Simulation summary

Pb5S5SnTe (space group P3m1, trigonal), -3% biaxial strain in (11-20), no Poisson relaxation
functional: rVV10
frequency of the lowest Γ-point optical mode (negative values denote imaginary frequencies): 25.86 cm⁻¹

AlB4P5 (space group R3m, rhombohedral)
functional: HISS
remark: doubtful
computed bandgap: 0.67 eV

β-BW (space group Cmcm, orthorhombic), uniaxial [010] strain of -2.4%
functional: r2SCAN meta-GGA
frequency of the lowest Γ-point optical mode (negative values denote imaginary frequencies): 163.2 cm⁻¹

Nb8Ni3Ru (space group C2/m, monoclinic), (001) in-plane biaxial strain of -3%
functional: optB88-vdW
electronic density of states near the Fermi level (within about 0.4 eV): 1.001 states/eV per atom